DFT results

## C7H6ClN5 (P2_1/c, No. 14)
r2SCAN+rVV10 results
electron effective mass mn* (density of states): 4.9 m₀
Nc at 300 K: 2.7e+20 per cm³
energy separation between the two lowest conduction bands: 0.00 eV
effective mass (holes): 12 m₀
m*_DOS,h: 11 m₀
valence-band effective DOS at 300 K: 9.6e+20 per cm³